Task: estimate the r2SCAN+SOC result for Ge at the Ga position in rhombohedral Ca₃Ir₂Ga in R3̄c, #167 (1-in-4 replacement) (remark: doubtful: it includes the strain energy of another functional's geometry).
Answer: ΔE_sub -0.40 eV

Task: estimate the HSE result for Zr at the Hf position in trigonal HfNiAuAl in P3̄m1, #164 (1-in-8 replacement).
Answer: DOS near E_F (about ±0.4 eV) 0.328 states/eV per atom